Computed values

formula; system; functional; smallest-magnitude principal value of the ¹³C hyperfine tensor [MHz]; middle principal component of the carbon-13 HFC tensor (ordered by magnitude) [MHz]; largest-magnitude principal value of the ¹³C hyperfine tensor [MHz]; core polarisation term of the ¹³C isotropic HFCC [MHz]
diamond (carbon); Al_C-V_C associate, charge -2, spin 1/2, about C2h symmetry, nucleus: C with 4 C at 1.54 to 1.55 Å, 2.47 Å from the atom with the most spin, mean of 4 alike; HSE06; 6.47; 6.55; 11.1; -1.48